Q: What does r²SCAN+rVV10 give for Ba2H6Ru in #225?
A: The average volume per atom is 14 A^3/atom.

Task: estimate the r²SCAN+rVV10 result for ZnGa2Se4 in P-42m.
Answer: average volume per atom 24 A^3/atom

Task: estimate the r2SCAN meta-GGA result for PbS4Sb2 in #166.
Answer: average volume per atom 26 A^3/atom

Task: estimate the r²SCAN+rVV10 result for Ge2K2O3 in #166.
Answer: average volume per atom 18 A^3/atom